First-principles data

compound	system	method	remark	entropy of sublimation at 298 K and 1 bar [J/(mol K)]
sublimation 1/2 Ga2(C7H17N2O)2(Me)4(s) → GaC9H23N2O(g) (C7H17N2O has SMILES CN(C)CC([O-])CN(C)C)	hypothetical molecular crystal, packing as in the In analogue, space group P-1, 1 formula unit per primitive cell, disorder removed by choosing one ordered arrangement	rev-vdW-DF2	this method missed its lab check on differences between like compounds; probably too high, as the crystal has no thermal expansion or disorder	231